crystal & theory & remark & activation energy E_a (reference: reactants adsorbed separately) [eV] \\
\hline
reaction Ru(CH3)Cp(CO)2* + H* → Ru(CH3)(CO)2* + CpH* on Ru(0001) & rev-vdW-DF2 & this method missed its lab check; only an estimate, as no saddle converged & 1.00 \\
the reaction NbF5* + H* → NbF4* + HF* on Si-terminated NbSi2(10-12) & r2SCAN+rVV10//rev-vdW-DF2 & the same calculation in rev-vdW-DF2 missed its lab check; the saddle is only one stage's, and another may be higher; the barrier may be too low, as DFT didn't follow the whole path; DFT didn't follow the whole path & 1.98 \\